[r2SCAN+rVV10] Cu2CdGeTe3S in Cm: mh* (⊥ bc plane) = 0.15 mₑ, hole mass parallel to the c-axis = 1.2 mₑ, effective mass of holes in the b direction = 1.4 mₑ
[r2SCAN+rVV10] BiCl2F in Immm: effective mass of holes in the b direction = 0.60 mₑ, a-axis hole mass mh,a = 2.3 mₑ, hole mass parallel to the c-axis = 24 mₑ
[r2SCAN+rVV10] Al(NH3)2F3 in C2/m: effective hole mass along a direction tilted 3° from the normal to the b–c plane = 0.72 mₑ, mh* (3° from c) = 3.0 mₑ, effective mass of holes in the b direction = 3.1 mₑ
[r²SCAN] Zn3(AsO4)2·4H2O in P-1: mh* (5° from c*) = 2.8 mₑ, hole effective mass at 11 degrees from the crystallographic a direction = 13 mₑ, effective mass of holes at 10° to the ac-plane normal = 21 mₑ
[r2SCAN+rVV10] Ac2CdCl8 in C2/m: effective mass of holes in the b direction = 3.4 mₑ, mh* (19° from c*) = 4.7 mₑ, hole effective mass at 19 degrees from the crystallographic a direction = 20 mₑ
[r²SCAN] Sr2CuTaO6 in C2/m: effective hole mass along a direction tilted 2° from the normal to the b–c plane = 0.58 mₑ, mh* (2° from c) = 3.8 mₑ, effective mass of holes in the b direction = 4.4 mₑ
[r2SCAN+rVV10] TlGdMnSe3 in Cmcm: effective mass of holes in the b direction = 0.81 mₑ, a-axis hole mass mh,a = 0.82 mₑ, hole mass parallel to the c-axis = 2.0 mₑ
[r²SCAN] YInS3 in R-3: in-plane (ab) hole effective mass = 1.2 mₑ, hole mass parallel to the c-axis = 1.1 mₑ
[r2SCAN+rVV10] C14H11BrN2O4 in P-1: hole effective mass at 3 degrees from the crystallographic a direction = 2.9 mₑ, effective mass of holes at 10° to the ac-plane normal = 27 mₑ
[r²SCAN] Cs2AgPtO4 in Amm2: a-axis hole mass mh,a = 8.8 mₑ, effective mass of holes in the b direction = 16 mₑ, hole mass parallel to the c-axis = 18 mₑ
[r²SCAN] CaNb2O3(PO4)2 in C2/c: hole effective mass at 42 degrees from the crystallographic a direction = 3.0 mₑ, mh* (42° from c*) = 6.0 mₑ, effective mass of holes in the b direction = 11 mₑ
[r²SCAN] Al2GeO4 in Ama2: hole mass parallel to the c-axis = 2.1 mₑ, effective mass of holes in the b direction = 4.3 mₑ, a-axis hole mass mh,a = 6.6 mₑ
[r2SCAN+U] Rb3Ag2UCl9 in C2/m: effective hole mass along a direction tilted 4° from the normal to the b–c plane = 0.86 mₑ, effective mass of holes in the b direction = 3.1 mₑ, mh* (4° from c) = 4.7 mₑ
[r²SCAN] aragonite-type SrCO3: effective mass of holes in the b direction = 1.4 mₑ, hole mass parallel to the c-axis = 1.9 mₑ, a-axis hole mass mh,a = 38 mₑ
[r2SCAN+U+rVV10] KCoFe2Cl8 in P1: hole mass 5° off [1−10] = 5.2 mₑ, hole mass 4° off [110] = 47 mₑ
[r2SCAN+rVV10] Cu9In11Se20 in I-4: in-plane (ab) hole effective mass = 2.0 mₑ, hole mass parallel to the c-axis = 2.7 mₑ
[r2SCAN+rVV10] Cs2CeCl4F2 in C2/m: effective mass of holes in the b direction = 2.7 mₑ, hole mass 14° off [101] = 7.0 mₑ, hole mass 24° off [10−1] = 16 mₑ
[r2SCAN+rVV10] SrCd3Br8 in R-3m: in-plane (ab) hole effective mass = 3.8 mₑ, hole mass parallel to the c-axis = 1.3 mₑ
[r²SCAN] Na2La(CO3)(PO4) in P2_1/m: a-axis hole mass mh,a = 4.4 mₑ, hole mass parallel to the c-axis = 40 mₑ
[r2SCAN+U] CaMn2O4 in I4_1/a: in-plane (ab) hole effective mass = 2.3 mₑ, hole mass parallel to the c-axis = 3.1 mₑ
[r2SCAN+U] CaV2O4 in P2_1/c: mh* (⊥ bc plane) = 4.6 mₑ, effective mass of holes in the b direction = 19 mₑ, hole mass parallel to the c-axis = 28 mₑ
[r2SCAN+rVV10] C13H10F3NO2 in P-1: hole effective mass at 2 degrees from the crystallographic a direction = 1.6 mₑ, mh* (9° from b) = 33 mₑ
[r²SCAN] LiAgP2 in Cc: mh* (20° from c) = 0.30 mₑ, effective mass of holes in the b direction = 1.1 mₑ, effective hole mass along a direction tilted 20° from the normal to the b–c plane = 3.5 mₑ
[r2SCAN+rVV10] Re2O4Cl5 in P-1: hole mass 2° off [01−1] = 19 mₑ
[r2SCAN+U+rVV10] Ca2PbCoCl8 in P2/m: hole mass 4° off [10−1] = 0.77 mₑ, effective mass of holes in the b direction = 1.3 mₑ, hole mass 7° off [101] = 7.7 mₑ
[r2SCAN+U+rVV10] NH4MnCl3 in P2_1/c: hole effective mass at 2 degrees from the crystallographic a direction = 1.8 mₑ, mh* (2° from c*) = 14 mₑ, effective mass of holes in the b direction = 30 mₑ
[r2SCAN+rVV10] Na2Sr2USe6 in C2/m: hole mass 4° off [101] = 1.1 mₑ, effective mass of holes in the b direction = 1.4 mₑ, hole mass 8° off [10−1] = 4.2 mₑ
[r2SCAN+rVV10] C8H8O2S2 in P-1: hole mass 5° off [101] = 3.2 mₑ, effective hole mass along a direction tilted 24° from the normal to the b–c plane = 5.3 mₑ, mh* (3° from b) = 24 mₑ
[r2SCAN+U] K2Mn(SO4)F3 in P2_1/c: hole effective mass at 19 degrees from the crystallographic a direction = 2.9 mₑ, mh* (19° from c*) = 13 mₑ
[r2SCAN+rVV10] TlAgHg2Cl8 in P-1: mh* (2° from c) = 1.0 mₑ, hole mass 6° off [1−10] = 6.7 mₑ, hole mass 12° off [110] = 22 mₑ
[r2SCAN+rVV10] C8H14AgNO5S in P-1: hole mass 4° off [011] = 1.4 mₑ, effective mass of holes at 24° to the ac-plane normal = 3.0 mₑ, a-axis hole mass mh,a = 27 mₑ
[r2SCAN+U] AcCdCr2O8 in I-4m2: in-plane (ab) hole effective mass = 13 mₑ, hole mass parallel to the c-axis = 11 mₑ